crystal & system & functional & remark & core-level C 1s binding-energy shift (relative to C bonded to 3 H and C in gaseous W(NtBu)2(NMe2)2) [eV] & initial-state part of the C 1s shift (relative to C bonded to 3 H and C in gaseous W(NtBu)2(NMe2)2) [eV] & final-state (screening) part of the C 1s shift (relative to C bonded to 3 H and C in gaseous W(NtBu)2(NMe2)2) [eV] \\
\hline
hydroxylated (-111) face of monoclinic-phase HfO$_2$ bearing 2.3 terminal and 2.3 bridging OH groups per square nanometer & C atom (in C12H30N4W; bonded to 3 H and C; 4.7 Å above the adsorbate-free surface's top heavy atom; one of 3 alike) of reacted W(NtBu)2(NMe2)2 (turned into C12H31N4OW (with OH from the slab, on Hf and O)), surface concentration Γ = 0.57 nm⁻² & r²SCAN ΔSCF on r²SCAN+rVV10 geometries & not checked against measurements; other products may be lower & 0.21 & 0.96 & -0.75 \\